First-principles data

(101) surface of α-cristobalite SiO2 with 4.9 Q³ silanols/nm², band of the Si-O stretch of OH bonded to Si (3 modes per cell) at the reacting site after the step Si-O-H* + HfCl4 → Si-O-HfCl3* + HCl (earlier: SiCl4 binds at O-H and loses Cl as HCl, then H2O replaces the grafted group's Cl with OH, releasing HCl (three times)), lateral cell size 1.6 nm² / PBEsol (remark: not checked against measurements; the product may have lower forms) / IR intensity per cell with the field normal to the surface: 190 km/mol
amorphous InGaZnO4 with 6.9 OH/nm², band of the umbrella of CH3 bonded to Si (3 modes per cell) at the reacting site after the step O-H* + SiMe3(NMe2) → O-SiMe3* + HNMe2, lateral cell size 1.2 nm² / PBEsol (remark: not checked against measurements; one small patch, and a learned potential made the glass; the product may have lower forms; rough, from few k-points) / sum of the two in-plane components of the infrared intensity per cell: 100 km/mol
hydroxylated α-Al2O3(0001) (15.3 bridging OH/nm²), band of the O-H stretch of OH bonded to two Al (mixed with the O-H stretch of weakly hydrogen-bonded OH bonded to two Al; one mode per cell) at the reacting site before the step O-H* + (O)2MoF4* → (O)3MoF3* + HF (earlier: MoF6 binds at O-H and loses F as HF, then the grafted group loses F as HF to another O-H), lateral cell size 1.4 nm² / rev-vdW-DF2 (remark: not checked against measurements) / IR intensity per cell with the field normal to the surface: 3.9 km/mol
bare Ir(111), band of the in-plane vibration of H bonded to three Ir (the 2nd highest in wavenumber of 3 such; one mode per cell) at the reacting site after the step SiH3* → SiH2* + H* (earlier: SiH4 dissociates at its bond to H), 1.0 nm² cell / rev-vdW-DF2 (remark: not checked against measurements; one H had left the Si atom beforehand, which the equation doesn't show; the product may have lower forms) / IR intensity per cell with the field normal to the surface: 0.1 km/mol
β-Si3N4(0001) with NH2 and NH coverages of 6.0 and 6.0 nm⁻², band of the antisymmetric N-H stretch of weakly hydrogen-bonded NH2 bonded to Hf and Si (2 modes per cell) at the reacting site after the step N-HfCl3* + N2H4 → N-HfCl2(NHNH2)* + HCl (earlier: HfCl4 binds at N-H and loses Cl as HCl), lateral cell size 1.5 nm² / PBEsol (remark: not checked against measurements; the product may have lower forms) / IR intensity per cell with the field normal to the surface: 20 km/mol
pristine Mo(110) slab, band of the Al-C stretch of CH3 bonded to Al and Mo (mixed with the Mo-C stretch of CH3 bonded to Al and Mo; one mode per cell) at the reacting site after the step AlHMe2 → AlMe2* + H*, lateral cell size 1.1 nm² / r2SCAN+rVV10 (remark: not checked against measurements; the product may have lower forms) / IR intensity per cell with the field normal to the surface: 3.5 km/mol
Ru(0001) with 0.25 ML of O in hcp hollows, (2×2), band of the skeletal bend at N bonded to two C and two Ru (mixed with the rock of CH3 bonded to N; symmetric Ru-N stretch of N bonded to two C and two Ru; the highest in wavenumber of 3 such; one mode per cell) at the reacting site after the step Ti(NMe2)4 → Ti(NMe2)3* + NMe2*, lateral cell size 1.0 nm² / r2SCAN+rVV10 (remark: not checked against measurements; the product may have lower forms) / IR intensity per cell with the field normal to the surface: 0.1 km/mol
otherwise H-covered Si(001)-2×1, band of the Si-Si stretch of SiH3 bonded to Si (mixed with the motion of the slab's own bonds; one mode per cell) at the reacting site after the step Si2H6(g) → SiH3* + SiH3* (at the two atoms of one dimer (bare Si and bare C)), 2.4 nm² cell / PBEsol (remark: not checked against measurements; the product may have lower forms; less sure, as it couples to atoms that were held; rough, from few k-points) / sum of the two in-plane components of the infrared intensity per cell: 26 km/mol
aminated monoclinic HfO2(001), with 3.8 bridging NH2 and 3.8 bridging OH per nm², band of the twist of NH2 bonded to two Hf (mixed with the wag of NH2 bonded to two Hf; 3 modes per cell) at the reacting site before the step N-H* + HfCl4 → N-HfCl3* + HCl, 1.1 nm² cell / PBEsol (remark: not checked against measurements) / IR intensity per cell with the field normal to the surface: 3.5 km/mol
bare InAs(110), band of the antisymmetric deformation of CH3 bonded to N (3 modes per cell) at the reacting site after the step SiMe3(NMe2) → SiMe3* + NMe2*, 1.6 nm² cell / r2SCAN+rVV10 (remark: not checked against measurements; the product may have lower forms) / IR intensity per cell with the field normal to the surface: 2.9 km/mol
hydroxylated monoclinic ZrO2(-111) slab carrying 4.5 bridging OH groups per square nanometer, band of the antisymmetric Si-C stretch of CH3 bonded to Si (mixed with the rock of CH3 bonded to Si; 2 modes per cell) at the reacting site after the step O-H* + SiMe3(NMe2) → O-SiMe3* + HNMe2, lateral cell size 1.3 nm² / PBEsol (remark: not checked against measurements; the product may have lower forms) / IR intensity per cell with the field normal to the surface: 0.2 km/mol